First-principles data

At the rev-vdW-DF2 level, substitutional Mn on the Zr site in freestanding 1T-ZrSe2 monolayer (remark: such values missed their lab check) shows a (0/-) charge transition level above the VBM of 0.49 eV, a (0/-) charge transition level below the CBM of -0.03 eV, a position of the 0/-1 defect transition level relative to E_vac of -5.27 eV, a (-/2-) charge transition level above the VBM of 0.85 eV, a (-/2-) charge transition level below the CBM of -0.40 eV and a position of the -1/-2 defect transition level relative to E_vac of -4.91 eV.
According to r2SCAN with HSE06 band edges + a polaron self-interaction correction, a B-on-Si substitution (B(Si)) in α-trisilicon tetranitride (on the 6c site with 4 N neighbours at a mean 1.73 Å) (remark: the host's gap may be too narrow; this method missed its lab check) has a (0/-) charge transition level above the VBM of 1.27 eV and a (0/-) charge transition level below the CBM of 4.86 eV.
At the r²SCAN level, Ni at an interstitial site (Ni(i)) in gallium monoarsenide (net spin 1 μB at charge +1 and 0 μB at charge 0, in a metastable form at charge 0) (remark: one charge would lose its carrier to a band; this method missed its lab check) shows a (+/0) charge transition level above the VBM of -0.01 eV and a (+/0) charge transition level below the CBM of 0.97 eV.
According to DD-RSH-CAM, a Bi-on-Zr substitution (Bi(Zr)) in hafnium zirconate in P21, no. 4 (an ordered alloy) (remark: spin-orbit coupling matters here, and is left out; this method missed its lab check) has a (+/-) charge transition level above the VBM of 2.65 eV and a (+/-) charge transition level below the CBM of 4.09 eV.
According to HSE, W on Ge's site in rutile GeO2 in P42/mnm (in its lowest form at each charge) (remark: not checked against measurements) has a (2+/+) charge transition level above the VBM of 1.51 eV, a dε(+2/+1)/dP, referenced to the VBM of -8 meV/GPa and a pressure coefficient of E_C − ε(+2/+1) of 61 meV/GPa.
According to r2SCAN+rVV10, a vacancy of Te in free-standing monolayer 2H-MoTe2 (remark: such values missed their lab check) has a (0/-) charge transition level above the VBM of 0.96 eV, a (0/-) charge transition level below the CBM of 0.21 eV, a position of the 0/-1 defect transition level relative to E_vac of -4.11 eV, a (-/2-) charge transition level above the VBM of 1.73 eV, a (-/2-) charge transition level below the CBM of -0.56 eV and a position of the -1/-2 defect transition level relative to E_vac of -3.35 eV.
At the DD-r2SCAN level, a vacancy–F defect pair (V(Si)–F(i)) in zinc-blende SiGe (an ordered alloy, net spin 0 μB at charge +1 and 1 μB at charge 0) (remark: the same atoms are lower as another defect) shows a (+/0) charge transition level above the VBM of 0.26 eV and a (+/0) charge transition level below the CBM of 0.84 eV.
At the r²SCAN level, N at an interstitial site (N(i)) in sapphire (aluminum(III) oxide) (in its lowest form at each charge) (remark: not checked against measurements) shows a (0/-) charge transition level above the VBM of 3.08 eV, a dε(0/-1)/dP, referenced to the VBM of -6 meV/GPa and a pressure coefficient of E_C − ε(0/-1) of 56 meV/GPa.
According to HSE, a Sb-on-La substitution (Sb(La)) in hexagonal lanthanum sesquioxide in P-3m1, no. 164 (in its lowest form at each charge) (remark: not checked against measurements) has a (2+/0) charge transition level above the VBM of 2.48 eV, a dε(+2/0)/dP, referenced to the VBM of -6 meV/GPa and a pressure coefficient of E_C − ε(+2/0) of 12 meV/GPa.
At the HSE level, a substitutional nitrogen impurity (N_O) in an amorphous oxide of Ga and Zn in the atomic ratio 2:1 (at an O site originally bonded to Ga at 1.94 Å, Zn at 1.97 Å, Zn at 1.98 Å, Ga at 2.13 Å) (remark: a learned potential made the glass; not checked against measurements, and a related check on crystals missed; one site in one model) shows a (+/-) charge transition level above the VBM of 1.17 eV.
At the r²SCAN level, substitutional N at the O site in a-InGaZnO with In:Ga:Zn = 3:2:1 (mean over sites) (remark: a learned potential made the glass; not checked against measurements, and a related check on crystals missed) shows a (+/-) charge transition level above the VBM of 0.64 eV.
According to HSE, F at an interstitial site (F(i)) in tetragonal tin(II) oxide (remark: an unsure finite-size correction; a lower state may be missing; a charge may not be stable; this method missed its lab check) has a (+/-) charge transition level above the VBM of 0.27 eV and a (+/-) charge transition level below the CBM of 0.07 eV.